| Compound | Symmetry | Theory | Heat of formation [eV/atom] |
|---|---|---|---|
| Ca2O4Ta | No. 139 | DFT-r2SCAN | -3.0 |
| BiF5Sr | No. 71 | DFT-r2SCAN | -3.2 |